{"compound": "Al4In2As5P", "space_group": "Cm", "method": "PBEsol", "remark": "doubtful: it includes the strain energy of another functional's geometry", "energy of mixing from In6As5P and Al6As5P in the Cm structure [meV/atom]": 3.422}